DFT results

Zn_Hf near the a-HfO$_2$/a-In$_3$GaZn$_2$O$_8$ interface (at a depth of 5.8 Å in amorphous HfO$_2$ from interface 2, 6-fold coordinated by O) was studied in r2SCAN (remark: one site in one model; the same calculation in HSE06 missed its lab check), where its defect level (0/-2) above E$_V$ of a-In$_3$GaZn$_2$O$_8$ equals 0.39 eV.
near-interface oxygen vacancy in a-Al$_2$O$_3$/a-In$_3$GaZn$_2$O$_8$ (d$_{int}$ = 2.2 Å (in a-Al$_2$O$_3$, from interface #1)) was studied in HISS (remark: one site in one model; a metastable level in HSE06; the same calculation in HSE06 missed its lab check), where its defect level (+1/0) above E$_V$ of a-In$_3$GaZn$_2$O$_8$ equals 3.19 eV.